DFT results

Crystal & Space group & System & Method & Strain energy E$_{s}$ [meV/atom] & Mean in-plane normal stress in the tension-positive convention [GPa] \\
\hline
AlPtCoTi & Pmmm & -0.8% biaxial strain in the (001) plane & MACE-MPA-0 (machine-learned potential) & 1.435 & -2.114 \\